Computed values

Q: What does PET-MAD-S 1.6 (machine-learned potential) give for Rb2PdH6 [Fm-3m]?
A: The bulk modulus is 14 GPa.

Q: What does SevenNet-0 (machine-learned potential) give for EuGaPb [No. 194]?
A: The bulk modulus is 39 GPa.

Q: What does rigid-ion Morse (force field) give for BaSrAl4O8 [No. 162]?
A: The bulk modulus is 97 GPa.

Task: estimate the EAM (force field) result for TaPd7 [No. 12].
Answer: bulk modulus 162 GPa

Task: estimate the PET-OMAD-S (machine-learned potential) result for CaPt6B2 [No. 191].
Answer: bulk modulus 176 GPa

Task: estimate the r²SCAN result for Mg10N4SeS3 [No. 1].
Answer: bulk modulus 89 GPa

Task: estimate the r²SCAN result for RaMgAsH [No. 156].
Answer: bulk modulus 41 GPa

Task: estimate the GAM result for Au2AlGaO4 [No. 166].
Answer: bulk modulus 139 GPa

Task: estimate the MACE-MPA-0 (machine-learned potential) result for Ba2NbMoO6 [No. 225] (remark: not the ground state).
Answer: bulk modulus 144 GPa

Task: estimate the GGA-PBEsol result for ScTaFeGe2 [No. 12].
Answer: bulk modulus 164 GPa

Q: What does GGA-PBEsol give for BiNi2GaO6 [No. 146]?
A: The bulk modulus is 165 GPa.

Q: What does MACE-MPA-0 (machine-learned potential) give for Y3BiO6 [R-3]?
A: The bulk modulus is 124 GPa.

Task: estimate the r²SCAN result for Ni7SnAl4 [No. 164].
Answer: bulk modulus 167 GPa

Q: What does GGA-PBEsol give for B1 CdO?
A: The bulk modulus is 146 GPa.
As measured, it has a bulk modulus of 148 GPa (monteponite, isothermal).

Q: What does EAM (force field) give for Ag4CuAl3 [P2/m]?
A: The bulk modulus is 110 GPa.

Q: What does SevenNet-0 (machine-learned potential) give for Ba3GeO [No. 221]?
A: The bulk modulus is 37 GPa.